Calculated properties

compound, space group, system, method, remark, result
AlN, P63mc, "ordered alloy with C on 1 of 8 N sites, wurtzite structure, neutral Al8N7C cell of symmetry Cm, in tension along [0001], other stresses relaxed", r²SCAN, "the structure may change to another form before the highest stress; the cell distorts with no load, and only one orientation of that was followed", relative change in volume ΔV/V_0 under 5.9% tensile strain 3.1 %; relative change in volume ΔV/V_0 under 8.4% tensile strain 4.9 %; relative change in volume ΔV/V_0 under 10.9% tensile strain 6.9 %; relative change in volume ΔV/V_0 under 13.4% tensile strain 9.1 %; relative change in volume ΔV/V_0 under 15.9% tensile strain 11.4 %
PtAl2 (platinum dialuminide), Fm-3m, "fluorite structure, P = 4 GPa, (001)[110] shear, remaining stress components relaxed, shear stress and strain measured from the hydrostatically compressed reference", r²SCAN, past the first instability in r2SCAN, relative volume change at 31.5% shear strain -3.5 %; relative volume change at 35% shear strain -4.8 %